{"formula": "Ta5W4Ru", "sg": "P4/mmm", "xc": "DFT-LDA", "density of states within about 0.2 eV of the Fermi level [states/eV per atom]": 0.501}
{"formula": "NiAgAl4", "sg": "P3m1, trigonal", "xc": "r²SCAN", "volume [Å³ per atom]": 14.8}
{"formula": "Nb5Ru", "sg": "P4/mmm, tetragonal", "case": "+2% biaxial strain in the (001) plane", "xc": "SCAN+rVV10", "density of states within about 0.2 eV of the Fermi level [states/eV per atom]": 0.748}
{"formula": "IrAlF6", "sg": "R-3, rhombohedral", "xc": "GGA-PBEsol", "bulk modulus [GPa]": 46}
{"formula": "InGaN2", "sg": "P-3m1, trigonal", "xc": "MS2", "median energy of the optical transitions [eV]": 5.596}
{"formula": "C10H4N2S2", "sg": "P-1", "case": "+1% biaxial strain in the (010) plane", "xc": "HSE06+D3", "calculated band gap [eV]": 2.70}
{"formula": "Fe3Mn2Pt4Ni3", "sg": "P2/m, monoclinic", "xc": "PBEsol+DMFT", "largest lasting moment of a d shell in the paramagnet [μB]": 3.457, "largest instantaneous moment of a d shell [μB]": 3.645}
{"formula": "YNiIn5", "sg": "P4/mmm, tetragonal", "xc": "PET-OMat-S (machine-learned potential)", "formation energy [eV per atom]": -0.31}
{"formula": "C14H8ClNO2", "sg": "P212121, orthorhombic", "xc": "rVV10", "lowest optical phonon at the zone centre (negative if imaginary) [cm⁻¹]": 20.86}
{"formula": "B5PAs4", "sg": "R3m", "xc": "GFN1-xTB (tight binding)", "mean electron effective mass [electron masses]": 0.38}
{"formula": "WNi4Al", "sg": "F-43m, cubic", "xc": "HSE03", "calculated band gap [eV]": 0.00}
{"formula": "YC", "sg": "Cmcm, orthorhombic", "xc": "r²SCAN+SOC", "density of states within about 0.2 eV of the Fermi level [states/eV per atom]": 0.431, "mean Fermi velocity [10⁵ m/s]": 4.930}
{"formula": "TiCr2AlC2", "sg": "P63/mmc, hexagonal", "case": "at 10 GPa", "xc": "OFR2", "density of states within about 0.4 eV of the Fermi level [states/eV per atom]": 0.545, "spin polarisation near the Fermi level [%]": 30.16, "largest spin moment on one atom [μB]": 1.019}
{"formula": "Cu2HgSnS2Se2", "sg": "C2, monoclinic", "xc": "PET-OMAD-S (machine-learned potential)", "remark": "without LO-TO splitting", "highest zone-center phonon frequency [cm⁻¹]": 312}
{"formula": "Sr2CoO3Cl", "sg": "P4/nmm", "case": "spins alternating (100) planes", "xc": "r²SCAN", "energy relative to the ferromagnetic start [meV per Co atom]": 1.17}
{"formula": "NaBaVF6", "sg": "P312, trigonal", "case": "-1% biaxial strain in the (0001) plane", "xc": "GGA-PBEsol", "net magnetic moment [μB per atom]": 0.22}